First-principles data

bare rutile GeO2(110), etch step PF3(g) → F (on 1 Ge) + PF2 (on 1 O) (PF3 breaking its P-F bond), 1.07 nm² cell by r2SCAN+rVV10 (remark: sensitive to the slab's thickness; charges from the smooth valence density) => net Bader charge on the Ge atom involved in the reaction at the transition state 2.59 e, net Bader charge on the O atom involved in the reaction at the transition state -1.25 e, net Bader charge on the P atom involved in the reaction at the transition state 2.25 e, net Bader charge on the F atom involved in the reaction at the transition state -0.72 e